Calculated properties

Measurements on Fe2O3 (R-3c) find a shear modulus of 91 GPa (hematite, 298 K, isotropic average) and a Young's modulus of 200 GPa (hematite, approximate). With r2SCAN+U, we obtain for α-iron sesquioxide [R$\bar{3}$c] a shear modulus μ of 93 GPa and an elastic modulus (E) of 243 GPa.

Calculations on the (110) surface of Cs3AuPb4 [Pmmn] with r²SCAN yield an E$_{surf}$ of 0.17 J m⁻².

Experimentally, MnGeO3 (orthopyroxene (enstatite type), Pbca) has a density of 4.777 g/cm³ (X-ray lattice constants). With HSE06, we obtain for ilmenite-type manganese metagermanate [R$\bar{3}$] a calculated minimum direct energy gap of 3.74 eV, a D$_{calc}$ of 5.60 g/cm3 and a formation energy ΔE$_{cp}$ relative to the most competing phases of 9 meV/atom.

Calculations on FeCo$_{4}$Ga [C2/m] with r²SCAN yield a D$_{calc}$ of 8.71 g/cm3, a formation energy ΔE$_{cp}$ relative to the most competing phases of 55 meV/atom, a cohesive energy per atom of 4.52 eV per atom and a density of states at the Fermi level of 0.68 per eV per atom.

Calculations on LaAg$_{3}$Ni$_{4}$O$_{12}$ [Im$\bar{3}$] with r²SCAN yield a bulk modulus B$_{0}$ of 205 GPa.

With r2SCAN+rVV10, we obtain for Ge$_{2}$Sb$_{2}$Se$_{5}$(0001) [P$\bar{3}$m1] an E$_{surf}$ of 0.16 J m⁻².

Calculations on Ba$_{6}$Ca$_{7}$H$_{26}$ [P$\bar{1}$] (treated as non-magnetic) with r²SCAN yield a D$_{calc}$ of 3.12 g/cm3 and a cohesive energy per atom of 2.85 eV per atom.

Calculations on MnNi$_{6}$As [P4/mmm] with r2SCAN with spin-orbit coupling in second variation yield an orbital contribution μ$_{L}$ to the moment of the most magnetic atom in r²SCAN of 0.010 μ_B.

With r2SCAN+rVV10, we obtain for orthorhombic beryllium silicon nitride a formation energy per atom of -1.46 eV per atom.

With r2SCAN+rVV10, we obtain for BaSi$_{2}$O$_{2}$N$_{2}$ [Pbcn] a D$_{calc}$ of 4.59 g/cm3, a formation energy ΔE$_{cp}$ relative to the most competing phases of -8 meV/atom and a cohesive energy per atom of 6.23 eV per atom.

With diffusion Monte Carlo on cohesion (with LDA's fixed nodes, against r2SCAN), we obtain for Al5O3N3 [Pmm2] a cohesive energy correction ΔE$_{coh}$ from diffusion quantum Monte Carlo of 0.00 eV per atom.

Calculations on Sr$_{3}$B$_{2}$S$_{6}$(110) [C2/c] with r²SCAN yield an E$_{surf}$ of 0.41 J m⁻².